Q: What does r2SCAN give for germanium(II) telluride (R3m) (polar rhombohedral structure, in uniaxial strain normal to (11-20), lateral lattice held) (remark: past the first instability in r2SCAN)?
A: The minimum eigenvalue of the acoustic tensor at 6% tensile strain is -8.8 GPa, the minimum eigenvalue of the acoustic tensor at 12% tensile strain is -80.0 GPa and the minimum eigenvalue of the acoustic tensor at 21% tensile strain is -84.3 GPa.

Q: What does r2SCAN give for ZnSe (F-43m) (in shear on (111) along [1-10], other stresses relaxed)?
A: The minimum eigenvalue of the acoustic tensor at 35% shear strain is 3.2 GPa.

Q: What does r2SCAN give for W5Si3 (I4/mcm) (W5Si3-type structure, in tension along [110], other stresses relaxed) (remark: past the first instability in r2SCAN)?
A: The minimum eigenvalue of the acoustic tensor at 12.5% tensile strain is -1558.8 GPa.

Q: What does r2SCAN give for titanium monoaluminide (P4/mmm) (L1₀, (001)[100] shear, other stresses relaxed) (remark: run without spin, though a magnetic state lies lower at the highest stress; past the first instability in r2SCAN)?
A: The minimum eigenvalue of the acoustic tensor at 21% shear strain is 0.0 GPa.

Task: estimate the r2SCAN result for tungsten monocarbide (P$\bar{6}$m2) (WC-type, equibiaxial tensile strain in the (11$\bar{2}$0) plane, relaxed along the plane normal) (remark: past the first instability in r2SCAN).
Answer: smallest elastic wave modulus when biaxially strained by 12% -405.4 GPa

Q: What does PBEsol give for Ni3Al (Pm-3m) (L12 structure, in tension along [110], other stresses relaxed)?
A: The minimum eigenvalue of the acoustic tensor at 6.2% tensile strain is 14.8 GPa.

Q: What does r2SCAN give for hafnium metal (P6$_3$/mmc) (under uniaxial tension along [10$\bar{1}$0], all other stress components relaxed) (remark: past the first instability in r2SCAN)?
A: The minimum eigenvalue of the acoustic tensor at 7.5% tensile strain is 28.9 GPa, the minimum eigenvalue of the acoustic tensor at 12.5% tensile strain is -24.6 GPa and the minimum eigenvalue of the acoustic tensor at 20% tensile strain is -63.8 GPa.

Task: estimate the r2SCAN result for gallium monoarsenide (F$\bar{4}$3m) (sheared along [1$\bar{1}$0] on (111), cell otherwise free to relax).
Answer: minimum eigenvalue of the acoustic tensor at 28% shear strain 3.7 GPa

Task: estimate the r2SCAN result for MgAl2O4 (Fd-3m) (spinel structure, in tension along [110], other stresses relaxed) (remark: past the first instability in r2SCAN).
Answer: minimum eigenvalue of the acoustic tensor at 17.5% tensile strain 22.1 GPa and minimum eigenvalue of the acoustic tensor at 27.5% tensile strain -81.3 GPa

Task: estimate the r2SCAN result for platinum (Fm$\bar{3}$m) (under uniaxial tension along [111], all other stress components relaxed) (remark: a lower, probably false magnetic state was set aside; past the first instability in r2SCAN).
Answer: minimum eigenvalue of the acoustic tensor at 5% tensile strain -5.7 GPa, minimum eigenvalue of the acoustic tensor at 7.5% tensile strain -22.6 GPa, minimum eigenvalue of the acoustic tensor at 12.5% tensile strain -41.0 GPa and minimum eigenvalue of the acoustic tensor at 20% tensile strain -52.9 GPa

Q: What does r2SCAN give for lithium metatantalate (R3c) (LiNbO$_3$-type, equibiaxial tensile strain in the (11$\bar{2}$0) plane, relaxed along the plane normal) (remark: past the first instability in r2SCAN)?
A: The smallest elastic wave modulus when biaxially strained by 8% is -15.0 GPa and the smallest elastic wave modulus when biaxially strained by 12% is -49.4 GPa.

Q: What does r2SCAN give for iridium monosilicide (Pnma) (MnP-type phase, cell edges b < a < c, stretched along [100] with zero transverse and shear stresses)?
A: The minimum eigenvalue of the acoustic tensor at 5.6% tensile strain is 32.9 GPa.